Calculated properties

We ran r2SCAN on Co3Ni4 intermetallic (No. 139) and found that its bulk modulus is 222 GPa.